Task: estimate the isotropic Eliashberg theory in r²SCAN result for Er2CuGa intermetallic in P4/mmm.
Answer: superconducting critical temperature Tc from the isotropic Eliashberg equations 0.6 K